Computed values

Compound, Case, Functional, Remark, "Activation barrier for capture of an electron at charge +1, Marcus model [eV]"
Si, "substitutional germanium complexed with an interstitial hydrogen atom, net spin 0 μB at charge +1 and 1 μB at charge 0", DFT (r2SCAN), "one charge is never the lowest (negative U); such barriers missed their lab check, and real ones can be far lower", 0.10